Calculated properties

* CrPd2O6 (C2/m): HSE06 total magnetic moment per atom 0.22 μB/atom
* MnSbS2Cl (Pnma): sX-LDA (remark: not the ground state) total magnetic moment per atom 1.00 μB/atom